{"formula": "Rh(111) with a terrace Cl coverage of 6.0 nm⁻²", "case": "etch step *RhCl2 + *Cl → RhCl3(g) (the Rh is an adatom, and takes Cl from the terrace), 0.99 nm² surface cell", "xc": "r²SCAN+rVV10", "remark": "its electronic state is in doubt; r2SCAN+rVV10's magnetism here may be an artefact", "interatomic Rh-Cl distance in the activated complex (bond made by the reaction) [angstrom]": 3.20, "Rh-Cl distance at the transition state, a bond that the reaction breaks, shorter of two [angstrom]": 2.28, "Rh-Cl interatomic distance at the saddle point, longer of two bonds the reaction breaks [angstrom]": 3.58, "lower limit of the imaginary vibrational frequency at the transition state [cm⁻¹]": 42}